First-principles data

Crystal, Symmetry, Method, Volume [A^3/atom]
orthorhombic NaWSi2, Cmcm, r2SCAN, 18.1